Calculated properties

intermetallic TiNbZnIn (space group #47) / r2SCAN / elastic tensor component C44 109 GPa / elastic tensor component C55 106 GPa / elastic tensor component C66 79.7 GPa
CuCdF6 (space group R-3) / r2SCAN / intraband plasma frequency 0.92 eV / rms electron group velocity at E_F 1.42 ×10⁵ m/s / ρλ 91.0 ×10⁻¹⁶ Ω m² / lowest Drude plasma frequency 0.87 eV / maximum plasma frequency 1.01 eV / resistivity–mean free path product along the best axis 76.5 ×10⁻¹⁶ Ω m²
intermetallic CaLaMgSn (space group #216) / r2SCAN / interband ε_2 at 3 eV 9.9 / interband ε_2 at 5 eV 5.2
C6H6AgNO2 (space group P21/c) / r2SCAN+rVV10 shifted to the HSE06 gap / n(589 nm) at 29° from the a axis 1.61 / refractive index n for 589 nm light polarised at 23° to the c axis 1.95 / refractive index along the b axis at 589 nm 2.01
intermetallic Mg2Zr7 (space group #162) / r2SCAN / Fermi-level DOS projected onto Zr 4d orbitals (per eV per Zr atom) 0.88
nickel palladium selenide NiPdSe4 (space group #10) / r2SCAN+rVV10 / number of electrons in occupied 3d states per Ni atom 8.6 / centre of gravity of the occupied Ni 3d states with respect to the Fermi energy -2.80 eV / number of electrons in occupied 4d states per Pd atom 8.7 / centre of gravity of the occupied Pd 4d states with respect to the Fermi energy -4.07 eV / number of electrons in occupied 4p states per Se atom 4.3 / centre of gravity of the occupied Se 4p states with respect to the Fermi energy -3.71 eV
lanthanum nickel germanide La2NiGe (space group #62) / r2SCAN / number of electrons in occupied 4s states per Ge atom 1.4 / centre of gravity of the occupied Ge 4s states with respect to the Fermi energy -7.99 eV / number of electrons in occupied 4p states per Ge atom 3.1 / centre of gravity of the occupied Ge 4p states with respect to the Fermi energy -1.74 eV
intermetallic La3Rh2Ga3 (space group #12) / r2SCAN / number of electrons in occupied 5d states per La atom 2.1 / centre of gravity of the occupied La 5d states with respect to the Fermi energy -2.36 eV / number of electrons in occupied 4f states per La atom 0.2 / centre of gravity of the occupied La 4f states with respect to the Fermi energy -1.77 eV / number of electrons in occupied 4d states per Rh atom 8.3 / centre of gravity of the occupied Rh 4d states with respect to the Fermi energy -2.85 eV
KMgPO4 (space group P21/c) / r2SCAN / elastic tensor component C11 70.4 GPa / elastic tensor component C12 28.4 GPa / elastic tensor component C13 37.6 GPa / elastic tensor component C22 80.2 GPa / elastic tensor component C23 45.2 GPa / elastic tensor component C33 96.1 GPa
La2Mn3Sb3O14 (space group #12) / r2SCAN+U / total spin magnetic moment with spin-orbit coupling 4.00 μB per formula unit
La3Mg4Ga4 (space group Immm) / r2SCAN / B_0 56 GPa
intermetallic Nb4Co5Bi5 (space group #82) / HSE06 / calculated smallest direct gap 1.61 eV / bandgap calculated with spin–orbit coupling (SOC) 1.27 eV / calculated smallest direct gap including spin–orbit coupling (SOC) 1.59 eV
ordered YGa0.5Al1.5 (space group #25) / r2SCAN / intraband plasma frequency 4.68 eV / rms electron group velocity at E_F 6.87 ×10⁵ m/s / ρλ 16.2 ×10⁻¹⁶ Ω m² / lowest Drude plasma frequency 4.04 eV / maximum plasma frequency 5.65 eV / resistivity–mean free path product along the best axis 11.7 ×10⁻¹⁶ Ω m²
CsLiBa2I6 (space group R3) / r2SCAN+rVV10 / calculated band gap 4.49 eV
cesium scandium uranium telluride Cs2Sc2UTe6 (space group #12) / r2SCAN+rVV10 / number of electrons in occupied 5s states per Te atom 1.8 / centre of gravity of the occupied Te 5s states with respect to the top of the valence band -10.58 eV / number of electrons in occupied 5p states per Te atom 4.7 / centre of gravity of the occupied Te 5p states with respect to the top of the valence band -2.09 eV
thallium magnesium uranium bromide TlMgUBr6 (space group #163) / r2SCAN+U / average Tl Bader charge 0.75 e / average Mg Bader charge 1.72 e / average U Bader charge 2.03 e / average Br Bader charge -0.75 e